DD-PBE0 gives the chlorine-on-oxygen substitutional defect in amorphous indium-gallium-zinc oxide (In:Ga:Zn molar ratio of 2:1:2) (O site, original bond lengths 1.98 Å (Zn), 2.08 Å (In), 2.09 Å (In)) (remark: a learned potential made the glass; not checked against measurements; one site in one model) a Fermi level, counted upwards from the conduction band minimum, at which the ion takes two electrons and parts into a neutral O vacancy and a distant ion (charge +1) of -0.02 eV.

HSE06 predicts that a single oxygen vacancy near the interface between (100)-oriented orthorhombic Hf0.5Zr0.5O2 and the amorphous Al2O3 beneath it (within non-crystalline Al2O3, 0.0 Å from interface no. 1) (remark: one site in one model; the glass itself may hold the carrier; this method missed its lab check) has an ε(0/-1) − E_VBM (orthorhombic Hf0.5Zr0.5O2) of 5.29 eV.

harmonic transition-state theory on rev-vdW-DF2 predicts that the reaction CoCl2* + Si* → CoCl* + SiCl* on Co/Si-terminated CoSi(100) precovered with 13.7 Si per nm² (1.17 nm² cell) (remark: this method missed its lab check on clean surfaces' barriers; the surface itself rearranges; the layer rearranges into a higher form than its reference, and a lower one may exist; the barrier may be too high, as the path starts above the reactants' lowest state; a lower path, on which other bonds change too, may exist; the path may rise further; the barrier may be too low, as DFT didn't follow the whole path; only an estimate, as no saddle converged) has a log10 of the reverse rate constant in s⁻¹ at 300 °C, per site at unit coverages of -5.3.

LAK on r2SCAN geometries predicts that Si3Ge (space group P-4m2) in which Be replaces 2.08% of the Si atoms (7.5×10²⁰ cm⁻³) (ordered alloy host, neutral dopants in a periodic supercell, site with 2 Si and 2 Ge neighbors, lattice fixed at undoped r2SCAN values, C_2v site, without spin-orbit coupling) (remark: the same calculation in HSE06 missed its lab check; another form is close in energy, and other methods may prefer it) has a theoretical carrier-induced bandgap shift at matched hole density (undoped host, uniform neutralising background) of 0.030 eV, an optical effective mass of the undoped host with the same number of holes in a jellium background of 0.391 m_e and an unscreened free-carrier plasma energy of the dopant-free host under p-type jellium doping to the same carrier concentration of 2.30 eV.

HSE06 on r2SCAN geometries predicts that a Ga atom (bonded to 4 O at 1.81 to 1.93 Å) in amorphous phase of In-Ga-Zn-O with 1:2:1 cation stoichiometry (defect-free quenched configuration #7) (remark: such values missed their lab check; a learned potential made the glass) has a nuclear quadrupole coupling constant C_Q of ⁷¹Ga of 19.8 MHz.

BEEF-vdW on rev-vdW-DF2 geometries gives an ordered monolayer of the silanetriol C11H26O4Si (O-H* + R-Si(OH)3 → O-Si(OH)2R* + H2O, R = 11-hydroxyundecyl) on 4H-SiC(0001) with one OH on every top-layer Si atom (Γ = 4.88 molecules nm⁻², 2/cell) (remark: this kind of calculation missed its lab check; on the hexagonally stacked one of this polytype's two terraces; such changes were mostly too negative; the silanes aren't cross-linked; the uncoated slab has two close forms, which differ in work function) a WF shift vs. uncoated substrate (flat-band vacuum-level step) of 1.68 eV.

optB88-vdW//rev-vdW-DF2 gives the Al(CH3)2Cl* fragmentation step giving Al(CH3)Cl* + CH3* on an Rh(100) slab (remark: this method puts whole depositions too far uphill) a ΔE_rxn (species adsorbed separately) of -0.37 eV.

PBEsol predicts that randomly distributed substitutional Re on Ir sites in cubic Ir (iridium) [Fm-3m] (2.9 for every 100 atomic sites of the perfect crystal) has a d_min(Re–Re) of 2.71 angstrom, a minimum interatomic distance r_min for Re-Ir pairs of 2.67 angstrom and a d_min(Ir–Ir) of 2.67 angstrom.

r2SCAN+rVV10 predicts that the band of the wag of H bonded to two B (mixed with the motion of the slab's own bonds; Si-B stretch of BH bonded to B and Si; the lower in wavenumber of 2 such; one mode per cell) at the reacting site after the step Si-H* + B2H6 → Si-B2H5* + H2 on Si(100)-(2×1), with one H on each dimer atom (1.2 nm² cell) (remark: the product may have lower forms) has a contribution of the assigned motion to the band of 37 %.

r2SCAN predicts that an O atom (bonded to 1 In, 1 Ga and 2 Zn; 3.26 Å from the defect) at an O vacancy (charge 0; the missing O was bonded to 3 Ga; nearest metals Ga at 1.2 Å, Ga at 1.7 Å, Ga at 3.0 Å, Zn at 3.1 Å and Ga at 3.5 Å) in amorphous phase of In-Ga-Zn-O with 1:4:1 cation stoichiometry (remark: not checked against measurements; a learned potential made the glass; with the core hole its sign may differ) has an O 1s binding energy shift in the initial-state approximation, relative to the O mean in the pristine film of -0.48 eV and an initial-state O 1s core-level binding energy shift relative to the same atom in the defect-free structure of -0.11 eV.

r2SCAN + one-dimensional multiphonon theory with HSE06 coupling gives the V_In-Si_Ga complex in monoclinic InGaZnO4 (IGZO) [P2/m] (cations ordered, In site, first shell of 6 O with mean distance 2.19 Å, m_tot = 1 μB at q = -1 and 0 μB at q = -2) (remark: such values missed their lab check badly, and real capture can be far faster) a σ_n (direct multiphonon, 300 K, q = -1) of 3.9e-21 cm².

PBEsol on HSE06 geometries gives the N_O-Hf_Zr complex in monoclinic zirconia [P21/c] (charge 0, spin 1/2, on the O site with 3 Zr at a mean 2.09 Å, about C1 symmetry, nucleus: O with 1 Hf at 2.04 Å and 2 Zr at 2.08 to 2.16 Å, 2.82 Å from the atom with the most spin) (remark: this charge is never the stable one) an isotropic ¹⁷O HFCC of -7.04 MHz, an anisotropic ¹⁷O hyperfine coupling constant b (A∥ = a + 2b) of -6.73 MHz, a ¹⁷O quadrupolar coupling constant C_Q of -0.81 MHz and a Voronoi spin population of the atom of 0.043 electrons.

DD-PBE0 on HSE06 geometries gives Te on P's site next to a vacancy of Ga in zinc-blende GaP [F-43m] (charge +1, spin 3/2, about C3v symmetry, nucleus: Te with 3 Ga at 2.68 Å, part of the defect, 3.52 Å from the atom with the most spin) (remark: the ground state is unsure; the isotropic part lacks core polarization) an isotropic hyperfine constant a_iso of tellurium-125 of -603 MHz and an anisotropic ¹²⁵Te hyperfine constant b (A∥ = a + 2b) of -51.6 MHz.

HSE06 predicts that vanadium substituting for lanthanum in hexagonal lanthanum oxide [P-3m1] (net spin moment: 3 μB for charge -1, 4 μB for charge -2, metastable defect configuration for charge -1) (remark: it has rearranged away from the named sites) has a (2−/−) level relative to the valence band maximum of 4.66 eV and a (2−/−) level's depth below the conduction band minimum of 0.58 eV.

r2SCAN predicts that O interstitial close to the Ge(001)/HfO2 interface (5.9 Å into the amorphous HfO2 from interface 1, the upper (001) face of Ge against HfO2, bonded to 3 Hf + 1 O at charge 0, bonded to 3 Hf at charge -2) (remark: one site in one model; includes a wider rearrangement of the stack; the defect moves or rebonds away from this site; its depth differs with its charge; the same calculation in HSE06 missed its lab check) has an effective correlation energy U (negative for negative-U behavior), charge state -1 of -1.26 eV.

harmonic transition-state theory on r2SCAN+rVV10//rev-vdW-DF2 gives the reaction SiH3N(CH3)2* → N(CH3)2* + SiH3* on Si-terminated NbSi2(10-12) precovered with 3.9 N(CH3)2 per nm² (1.53 nm² of surface per periodic cell) (remark: the same calculation in rev-vdW-DF2 missed its lab check on clean surfaces' barriers; an adsorbed state may be short-lived; the layer rearranges into a higher form than its reference, and a lower one may exist; the barrier may be far too high, as the top wasn't joined to the reactant; a lower path, on which other bonds change too, may exist; no saddle, as the path falls straight to the products; may be too fast, as any rise to the separated fragments isn't counted) a log10 of the forward rate constant in s⁻¹ at 200 °C of 0.4, a log10 of the forward rate constant in s⁻¹ at 300 °C of 1.9 and a log10 of the forward rate constant in s⁻¹ at 400 °C of 3.0.

optB88-vdW//rev-vdW-DF2 predicts that SiClN(CH3)2* → SiN(CH3)2* + Cl* on Si-terminated HfSi(210) (b < c < a) (remark: not checked against measurements) has a ΔE_rxn (species adsorbed separately) of -0.37 eV.

HSE06//r2SCAN+rVV10 gives an isolated Os adatom on a 1T-HfS2 monolayer (remark: the same calculation in r2SCAN+rVV10 missed its lab check on barriers; assumes that the spin changes freely along the path) a surface migration energy by the hopping mechanism, easiest direction of 0.890 eV.

ωB97M-V/SMD//B3LYP-D4 gives the OH⁻/N(CH3)4⁺ etching of the Ge-H bond of the Ge(SiH3)3-H cluster (model for SiGe) in water (3 more waters included explicitly, 1 mol dm⁻³ etchant with its components already associated, proceeds directly with no adduct) (remark: this method missed its lab check; the change with temperature is unreliable; rough, as its top isn't a saddle; ωB97M-V's barriers for Ge and SiGe are far above those from measured etch rates) an activation free energy at 80 °C (largest rise from the reactants or any earlier minimum) of 126.7 kJ mol⁻¹ and a log10 of the Eyring rate constant per bond (s⁻¹) at 80 °C and 1 M preassociated etchant of -5.9.

RPBE//r2SCAN+rVV10 predicts that the etch step (*Ge)(*GeH)GeF2 + HCl(g) → (*GeH)GeClF2 + *GeH (HCl breaking the Ge-Ge back bond; once the site has reacted with 1 HF) on Ge(110), with one H on each top Ge atom (1.36 nm² cell) (remark: not checked against measurements) has an adsorption energy E_ads before reaction (negative = exothermic) of 0.01 eV and an E(product) − E(separated reactants) of -0.57 eV.

r2SCAN molecular dynamics predicts that one impact of a neutral 15 eV Ar atom on reconstructed F-terminated a-Al2O3 surface (incidence normal to the surface, impact site 0.1 Å from the uppermost Al atom, passing 0.84 Å from F sitting 1.3 Å above the top and 0.10 Å from Al sitting at the top, target at 0 K) (remark: not checked against measurements; one trajectory, not a mean; a learned potential made the glass) has a count of broken slab bonds among the remaining atoms after relaxation of 2 and a number of bonds newly made in the slab between the atoms left, after relaxation of 2.

harmonic transition-state theory on optB88-vdW//rev-vdW-DF2 predicts that Si3H8* → SiH3SiH2* + SiH3* on I-precovered, Si-terminated Mo3Si(110) (5.9 I/nm²) (1.35 nm² of surface per periodic cell) (remark: the same calculation in rev-vdW-DF2 missed its lab check on clean surfaces' barriers; an adsorbed state may be short-lived; the layer rearranges into a higher form than its reference, and a lower one may exist; no saddle, and the path may rise further) has a log10 of the reverse rate constant in s⁻¹ at 300 °C, per site at unit coverages of 4.6.

HSE06 on r2SCAN geometries gives an O atom (bonded to 4 In at 2.09 to 2.25 Å) in glassy In2O3 (defect-free quenched configuration #5) (remark: such values missed their lab check; a learned potential made the glass) a ¹⁷O NMR quadrupolar coupling parameter C_Q of 3.37 MHz.

PBEsol at r2SCAN's lattice predicts that the V_N-P_N complex in GaN (gallium nitride) (charge -1, Cs symmetry, local vibrational mode: the 3rd highest of 3, in a phonon gap) (remark: its lab check passed, but had no case like this) has an ω_harm of 423 cm⁻¹.

r2SCAN gives an As vacancy near the interface of Al2O3 on As-terminated GaAs(001) (9.4 Å into the GaAs from interface 1, the upper As-terminated (001) face of GaAs against Al2O3, at a site bonded to 4 Ga) (remark: one site in one model; shallow levels aren't counted; the defect moves or rebonds away from this site) a stable charge state at the VBM of GaAs of 1 e and an equilibrium charge state with E_F at the conduction band edge of GaAs of -3 e.

transition-state theory on RPBE with PBEsol's prefactor gives a single Co adatom at a square-microfacet (A-type) step on the Pd(111) surface (remark: the same calculation in r2SCAN+rVV10 missed its lab check on barriers; the adatom is metastable, as it's lower once it enters or rearranges the surface; the slab's magnetism may be an artefact) a terrace hopping rate per path at 25 °C of 3.5e+10 s⁻¹ and a terrace hopping rate per path at 100 °C of 8.5e+10 s⁻¹.

a mean-field microkinetic model on optB88-vdW//rev-vdW-DF2 (worse than guessing on published processes) predicts that thermal-mode ALD of Ti5Si3, step 1 TiF4, step 2 Si2Cl6, step 3 H2, on the Ti5Si3(0001) growth surface with both Si and Ti in the terminating layer (doses: 10 Pa for 2 s then 100 Pa for 10 s then 100 Pa for 10 s, with 5 s purges) (remark: this model missed its lab check; some by-products' volatility is assumed; no growth of Ti5Si3; that may be false, as this functional puts deposition too far uphill) has a net growth per cycle (GPC) of Si at 200 °C of -0.0062 atoms/nm² and a net growth per cycle (GPC) of Ti at 200 °C of -0.010 atoms/nm².

PBEsol on HSE06 geometries gives the N_O-La_Zr complex in HfZrO4 (HZO) [Pc] (polar orthorhombic phase, Hf and Zr in alternate (001) planes, charge +1, spin 1/2, on the O site with 2 Hf and 2 Zr at a mean 2.19 Å, about C1 symmetry, nucleus: Zr with 6 O at 1.97 to 2.25 Å and 1 N at 2.17 Å, 2.17 Å from the atom with the most spin) (remark: the sign means little, as η is near 1) a quadrupole interaction constant eQV_zz/h for zirconium-91 of 41.3 MHz.

r2SCAN+rVV10//rev-vdW-DF2 predicts that adsorbed AlH(CH3)2 on Me-amd-precovered (3.0 nm⁻²) Al/Ni-terminated NiAl(110) (1.64 nm² cell, Me-amd: N,N'-dimethylacetamidinate) (remark: the same calculation in rev-vdW-DF2 missed its lab check on clean surfaces) has an adsorption energy E_ads (negative = bound) of -1.43 eV.

r2SCAN+rVV10 predicts that Pca2₁ Hf0.5Zr0.5O2 with 6.25% Sr on cation sites, compensated by vacancies on 3.12% of O sites ((001)-oriented film at 0% epitaxial strain, biaxial, one Hf15Zr15Sr2O62 special quasirandom structure, uniform switching through the t-phase) (remark: not checked against measurements; the tetragonal structure is distorted; the reversed state isn't stable) has a barrier to reach the tetragonal phase of 28.2 meV per formula unit.

rev-vdW-DF2 gives the reaction SiH4* → SiH3* + H* on Ru/Si-terminated CsCl-type RuSi(110) precovered with 13.4 O per nm² (0.97 nm² cell) (remark: this method missed its lab check on clean surfaces' barriers; the layer has a lower arrangement that the search missed; the surface itself rearranges; counts from the reactant's rearranged layer; the top may be too high, as its layer is in a higher form than the reactant's; may include a further rebuilding of the surface; DFT didn't follow the whole path; an earlier saddle may be higher; it binds differently on the clean surface) a ΔE_TS relative to the clean surface (gas-phase reference for both) of 1.52 eV.

RPBE//r2SCAN+rVV10 predicts that the etch step (*NH)(*O)SiF2 + HF(g) + NH3(g) → (*NH)SiF3 + *OH + NH3(g) (HF breaking the Si-O back bond, with NH3 as the proton's relay; once the site has reacted with 1 HF) on NH2/OH/NH-terminated a-Si2N2O (1.7, 3.4 and 3.4 groups/nm², respectively) (Si centre, initial d(Si–F) = 1.58, 1.60 Å, d(Si–O) = 1.62 Å, d(Si–N) = 1.68 Å, breaking the bond initially 1.62 Å long, 1.18 nm² cell) (remark: not checked against measurements; a proton is already shared or passed in the adsorbed state; one patch of a glass that a learned potential made; one site of one small amorphous model; the surface is metastable, as it has a lower form) has an energy change on co-adsorbing the two unreacted molecules (negative means bound) of -0.84 eV.